First-principles data

TlBi₃O₄Cl₂ (No. 38)
functional: r2SCAN
net magnetization: 0.00 Bohr magnetons per atom

TiW₃ (No. 225)
functional: r2SCAN
net magnetization: 0.00 Bohr magnetons per atom

CsBaIF₂ (No. 107)
functional: r2SCAN
net magnetization: 0.00 Bohr magnetons per atom

Li₃SiO₃F (No. 36)
functional: r2SCAN
net magnetization: 0.00 Bohr magnetons per atom

CuInTe2 (I-42d)
functional: r2SCAN+rVV10
net magnetization: 0.00 Bohr magnetons per atom

Zr₂MoTc₃ (No. 166)
functional: r2SCAN
net magnetization: 0.00 Bohr magnetons per atom

ordered SiSe₀.₅S₁.₅ (No. 17)
functional: vdW-DF-cx
net magnetization: 0.00 Bohr magnetons per atom

Cs₂Cu₅Se₄ (No. 63)
functional: r2SCAN+rVV10
net magnetization: 0.00 Bohr magnetons per atom

K₃HTe (No. 221)
functional: r2SCAN
net magnetization: 0.00 Bohr magnetons per atom

ScCuZnGa (F-43m)
functional: r2SCAN
net magnetization: 0.00 Bohr magnetons per atom

Zr₅Os (No. 12)
functional: r2SCAN
net magnetization: 0.00 Bohr magnetons per atom

RbGeBrF₃ (No. 8)
functional: r2SCAN
net magnetization: 0.00 Bohr magnetons per atom